Computed values

With DD-RSH-CAM with spin-orbit coupling, we obtain for HgGa<sub>2</sub>SnAsP<sub>3</sub> (#8) an offset of the lowest direct gap above the band gap calculated with DD-RSH-CAM of 0.00 eV.
Calculations on Si<sub>2</sub>BP (#122) with DD-RSH-CAM yield an offset of the lowest direct gap above the band gap calculated with DD-RSH-CAM of 0.00 eV.
With DD-RSH-CAM with spin-orbit coupling, we obtain for alarsite (aluminum arsenate) an offset of the lowest direct gap above the band gap calculated with DD-RSH-CAM of 0.08 eV.
With DD-RSH-CAM with spin-orbit coupling, we obtain for Ba<sub>2</sub>SrH<sub>4</sub>Cl<sub>2</sub> (#139) an offset of the lowest direct gap above the band gap calculated with DD-RSH-CAM of 0.51 eV.
With DD-RSH-CAM with spin-orbit coupling, we obtain for Li<sub>4</sub>CuGaSe<sub>4</sub> (#11) an offset of the lowest direct gap above the band gap calculated with DD-RSH-CAM of 0.00 eV.
With DD-RSH-CAM with spin-orbit coupling, we obtain for YIn3Se6 (R3) an offset of the lowest direct gap above the band gap calculated with DD-RSH-CAM of 0.09 eV.
With DD-RSH-CAM with spin-orbit coupling, we obtain for LiAgInAlO4 (P21/m) an offset of the lowest direct gap above the band gap calculated with DD-RSH-CAM of 0.02 eV.
Calculations on AgTiO<sub>2</sub>F perovskite with DD-RSH-CAM with spin-orbit coupling yield an offset of the lowest direct gap above the band gap calculated with DD-RSH-CAM of 0.00 eV.
With DD-RSH-CAM with spin-orbit coupling, we obtain for Ba<sub>4</sub>O(O<sub>2</sub>)<sub>3</sub> (#139) an offset of the lowest direct gap above the band gap calculated with DD-RSH-CAM of 0.00 eV.
Calculations on CaHgO<sub>2</sub> (#166) with DD-RSH-CAM with spin-orbit coupling yield an offset of the lowest direct gap above the band gap calculated with DD-RSH-CAM of 0.44 eV.
With DD-RSH-CAM with spin-orbit coupling, we obtain for α-cadmium indium selenide an offset of the lowest direct gap above the band gap calculated with DD-RSH-CAM of 0.00 eV.
With DD-RSH-CAM with spin-orbit coupling, we obtain for Na2InAlSe4 (I-42m) an offset of the lowest direct gap above the band gap calculated with DD-RSH-CAM of 0.13 eV.